Computed values

CuCd$_{2}$GaSe$_{2}$S$_{2}$ (Cm)
functional: r2SCAN+rVV10
modulus of rigidity: 14 GPa
E-modulus: 39 GPa